Simulation summary

## hexagonal Nb3LuO6 (P6322), neutral Nb vacancy
r2SCAN meta-GGA results
change of the net moment by a vacancy: 1 μB